Ta0.7Hf0.17Ti0.13O2.35 glass by r2SCAN+rVV10 (remark: a learned potential made the glass) => Cahill-Pohl minimum thermal conductivity at 300 K 0.79 W/(m K), Cahill-Pohl minimum thermal conductivity at high temperature 0.85 W/(m K), longitudinal speed of sound 4.06 km/s, transverse speed of sound 2.28 km/s